First-principles data

We ran rev-vdW-DF2 on the loss of one O atom from adsorbed NC(O)O to the Cu(111) surface, leaving NCO* and O* and found that its C-O bond length in the transition state (breaking bond) is 1.74 angstrom, its imaginary frequency of the transition state (magnitude, rigid slab) is 433 cm⁻¹, its q_ads(TS), net Bader charge is -1.46 e and its ZPE correction to E_a,fwd is -0.04 eV.
We ran TASK on r2SCAN+rVV10 geometries on 2H-WS2 (P63/mmc) with a substitutional Nb_W density of 3.7×10²⁰ cm⁻³ (2% of the W sublattice) (neutral dopants periodically arranged in the layered bulk, cell fixed to the undoped r2SCAN+rVV10 one, spin-orbit interaction omitted) (remark: not checked against measurements) and found that its distance of the Fermi level below the top of the valence band when as many holes are added to the undoped host's rigid bands is 0.280 eV and its density of states at the Fermi energy for a rigid-band model of the pristine host with equal hole density is 2e+21 per eV per cm³.
We ran LAK ΔSCF on r2SCAN geometries on an O atom (bonded to 4 Al at 1.82 to 2.14 Å; 4.6 Å from the defect's centre; 4.0 Å into the amorphous Al2O3 from the electrode's outer plane) at an O vacancy (1.9 Å into the amorphous Al2O3 from the electrode's outer plane) in a stack of amorphous Al2O3 between TiN(001) electrodes with 5.2 more O per nm² (remark: atoms' shifts narrowly missed their lab check; one small model of the interface; the stack has a lower, rebuilt form; the oxide's binding energies are probably too high) and found that its XPS binding energy of O 1s with respect to the Fermi level, calibrated to a single experimental line is 531.63 eV.
We ran LAK on r2SCAN geometries on a Zn atom (bonded to 4 O; 3.33 Å from the defect) at interstitial H (charge -1; as H on metal; nearest metals Zn at 1.7 Å, In at 1.8 Å, In at 2.7 Å, Zn at 3.3 Å and In at 3.4 Å) in amorphous multicomponent oxide with In, Ga and Zn cations in a mole ratio of 1:3:6 (remark: such values missed their lab check; a learned potential made the glass; usually not the lowest form at this charge) and found that its zinc-67 quadrupolar coupling C_Q is 32.4 MHz.
When a Ga atom (neighbours O at 1.79, 1.80 and 1.87 Å; nearest metal Zn at 2.87 Å; 1.6 Å from the defect) with the most spin in its sphere at an O vacancy (charge +1; the missing O was bonded to 2 In, 1 Ga and 1 Zn; nearest metals Ga at 1.6 Å, Zn at 2.0 Å, In at 2.1 Å, In at 2.5 Å and Zn at 3.3 Å) in a-InGaZnO4 (cooling rate 3 K/ps) is calculated with DFT-r2SCAN (remark: a learned potential made the glass; this form is never the stable one in HSE06), the integrated s spin density within the atom's PAW sphere is 0.030 electrons, the p spin population ρ_p inside the atom's PAW sphere is 0.070 electrons and the local d spin magnetization in the PAW sphere is 0.015 electrons.
When a tetragonal BaTiO3(001) film (space group P4mm) between two short-circuited SrO-terminated SrRuO3(001) electrodes (17 cation planes with TiO2 outermost, ε_biaxial = -1%, SrRuO3 (Pm-3m perovskite) strained to the film's in-plane cell, sharp-interface monodomain model) is calculated with RPBE on r2SCAN+rVV10 geometries (remark: not checked against measurements; sensitive to spin; a band edge is near the Fermi level in r2SCAN+rVV10, so carriers may spill into the film), the through-thickness electric field in the film (positive along P, negative against it) is -2.8 MV/cm.
We ran LAK on K2SrIn7 in Cmcm (structure optimized with r2SCAN, axes chosen so that c > b > a) and found that its product of bulk resistivity and electron mean free path for current along a, with constant mean free path is 34.0 ×10⁻¹⁶ Ω m², its resistivity–mean free path product for transport along b, constant-λ approximation is 48.1 ×10⁻¹⁶ Ω m², its (ρ₀λ)_c, constant mean free path is 52.1 ×10⁻¹⁶ Ω m² and its ρ·λ (constant-MFP model, with ρ taken as 3/Tr σ) is 43.2 ×10⁻¹⁶ Ω m².
We ran r2SCAN+rVV10 on rescaled rev-vdW-DF2 geometries on atomic C on the Si-terminated Mo3Si(110) surface (1.5 C atoms/nm², most stable site) (remark: the same calculation in rev-vdW-DF2 missed its lab check on pure metals) and found that its energy change for decomposition of gaseous CH4 into adsorbed C and 2 H2(g) (negative if energy is released) is 2.64 eV.